Computed values

Crystal & Space group & Functional & Result \\
\hline
MgCrP$_{2}$O$_{7}$ & P$\bar{1}$ & HSE06 & highest Cr on-site moment magnitude within atom-centered spheres 3.12 Bohr magnetons \\
MnIn$_{2}$OsO$_{8}$ & Cmmm & r2SCAN+U & n(Os 5d) per atom summed over filled states 4.8; occupied Os 5d band centre relative to the VBM -6.07 eV; n(O 2p) per atom summed over filled states 4.9; occupied O 2p band centre relative to the VBM -3.39 eV \\